Calculated properties

Compound  Space group  Theory  ρ_calc [g/cm^3]  Average nearest-neighbor distance [Å]  Unit cell dimension a [Å]  Lattice parameter b [Å]  c lattice constant [Å]  Average distance between Ta and its 8 nearest neighbours [Å]
Ta3W3Li4  Amm2  r²SCAN  11.11  2.725  4.656  4.659  15.46  2.753